Compound & Symmetry & System & Method & Remark & Result \\
\hline
gas-phase reaction SnH3(iPr) → SnH2 + C3H8 & - & - & transition-state theory on r2SCAN-D4//PBE0-D3(BJ) & not checked against measurements & log10 of the high-pressure rate constant in s⁻¹ (200 °C) -7.9; log10 of the high-pressure rate constant in s⁻¹ (300 °C) -4.1; log10 of the high-pressure rate constant in s⁻¹ (400 °C) -1.5 \\
dissociative electron ionisation of an isolated ClF5 molecule into ClF4⁺, atomic fluorine and 2 outgoing electrons & - & - & B2GP-PLYP-D3(BJ)//ωB97X-D3(BJ) & not checked against measurements & thermochemical threshold energy at 0 K 12.78 eV \\
non-crystalline In–Ga–Zn oxide with [In]:[Ga]:[Zn] = 1:1:4 & - & Zn atom (neighbours O at 1.95, 1.98, 2.08 and 2.18 Å; H at 1.73 Å; nearest metal Zn at 3.06 Å; 1.73 Å from the defect) at interstitial H (charge 0; as H on metal; nearest metals Zn at 1.7 Å, Zn at 2.0 Å, Zn at 3.0 Å, Zn at 3.2 Å and In at 3.3 Å) & LAK on r2SCAN geometries & a learned potential made the glass; the structure isn't a minimum in HSE06; this form is never the stable one in HSE06 & net s spin on the atom (in its PAW sphere) -0.016 electrons; net p spin on the atom (in its PAW sphere) 0.009 electrons; net d spin on the atom (in its PAW sphere) 0.087 electrons \\
dissociation of adsorbed N2H4 into adsorbed NH2NH and H on F-precovered Ir(111) (7.8 F atoms per nm²) & - & lateral cell area: 1.03 nm² & optB88-vdW//rev-vdW-DF2 & the same calculation in rev-vdW-DF2 missed its lab check on clean surfaces' barriers; the barrier may be too high, as the path starts above the reactants' lowest state; any barrier to entering the layer is left out & energy of the transition state relative to the gas-phase reactant -2.04 eV \\
isolated slab with 6 metal-atom layers built from bulk ferroelectric Pca21 ZrO2 in the (001) orientation & - & polar axis ∥ c, biaxial strain ε = +3%, uncapped, P+ and P− faces as in the as-cut film & HSE06 on r2SCAN+rVV10 geometries & not checked against measurements; the film left that phase as it relaxed, and what it became depends on the search; the k-mesh can miss a band edge & ionisation energy (polarization's positive face) 8.31 eV; ionisation energy (polarization's negative face) 8.32 eV; electron affinity (polarization's positive face) 3.32 eV; electron affinity (polarization's negative face) 3.33 eV; computed band gap (counting any surface states) 4.99 eV \\
water attack on a SiF3-CH(SiH3)2 cluster representing SiC or SiCO with Si–C bond rupture in aqueous medium & - & +3 explicit H2O, pure H2O, associative & ωB97M-V/SMD//B3LYP-D4 & this method missed its lab check & electronic energy of the reactant complex relative to the separated reactants -23.1 kJ/mol; electronic energy of the first transition state relative to the separated reactants (2 Si-O bonds form) 12.1 kJ/mol; electronic energy of the intermediate relative to the separated reactants (adduct) -27.4 kJ/mol; electronic energy of the second transition state relative to the separated reactants (Si-C breaks and H transfer) 102.0 kJ/mol; electronic energy of the product complex relative to the separated reactants -107.5 kJ/mol \\
non-crystalline In–Ga–Zn oxide with [In]:[Ga]:[Zn] = 1:3:2 & - & H atom (neighbours Zn at 1.66 Å (which has 3 O), In at 2.07 Å (4 O); nearest O at 2.76 and 2.86 Å) at an O vacancy holding one H (charge +1; as H on metal; the missing O was bonded to 1 In, 1 Ga and 1 Zn; nearest metals Zn at 1.8 Å, In at 2.2 Å, Ga at 2.7 Å, Zn at 3.3 Å and Zn at 3.7 Å) & HSE06 on r2SCAN geometries & such values missed their lab check, which had only other elements; a learned potential made the glass & quadrupole coupling C_Q of ²H 0.057 MHz; field-gradient asymmetry η 0.27 \\
δ-Ni5Ga3 & - & cell chosen so that a < b & PBEsol & not checked against measurements & ballistic conductance per area (across the (001) plane) 0.594 ×10¹⁵ S/m²; ballistic conductance per area (across the (100) plane) 0.645 ×10¹⁵ S/m²; ballistic conductance per area (across the (010) plane) 0.499 ×10¹⁵ S/m²; ballistic conductance per area (across the (110) plane) 0.576 ×10¹⁵ S/m²; ballistic conductance per area (across the (101) plane) 0.598 ×10¹⁵ S/m²; ballistic conductance per area (across the (011) plane) 0.586 ×10¹⁵ S/m² \\
AlCl3* → AlCl2* + Cl* on the Al-terminated θ-CuAl2(001) surface & - & - & rev-vdW-DF2 & this method missed its lab check & activation barrier from the adsorbed reactant 0.28 eV; energy of the transition state relative to the gas-phase reactant -1.55 eV \\
cubic boron phosphide & - & O interstitial (O_i), uncharged defects, concentration 1×10^20 cm^-3 & r2SCAN + T-matrix and Boltzmann transport & this method missed its lab check; rough, as an atom is too loosely held to be harmonic & mean phonon-defect scattering rate from the force-constant change alone (1.5 THz) 0.019 ns⁻¹; mean phonon-defect scattering rate from the force-constant change alone (2 THz) 0.11 ns⁻¹; mean phonon-defect scattering rate from the force-constant change alone (3 THz) 18 ns⁻¹; mean phonon-defect scattering rate from the force-constant change alone (4 THz) 23 ns⁻¹; mean phonon-defect scattering rate from the force-constant change alone (6 THz) 23 ns⁻¹; mean phonon-defect scattering rate from the force-constant change alone (8 THz) 65 ns⁻¹ \\
rhodium & Fm-3m & cleavage fracture on (111) planes, cleaved between atomic layers spaced 2.19 Å apart & r²SCAN & - & traction (at a rigid opening of 1.4 Å) 15.0 GPa; traction (at a rigid opening of 1.9 Å) 7.53 GPa; traction (at a rigid opening of 2.6 Å) 2.69 GPa; traction (at a rigid opening of 3.6 Å) 0.63 GPa \\
the gas-phase dissociation NbH4 → NbH3 + H & - & - & PBE0-D3(BJ)//ωB97X-D3(BJ) & not checked against measurements; a structure keeps a stray imaginary mode & bond dissociation energy at 0 K 2.63 eV \\